* m-hafnia, erbium replacing hafnium (Er(Hf)), defect charge of -1: DFT (r2SCAN) on-site force constant of Er (softest direction) 18.3 eV/Å², on-site force constant of Er (intermediate direction) 20.5 eV/Å², on-site force constant of Er (stiffest direction) 21.4 eV/Å²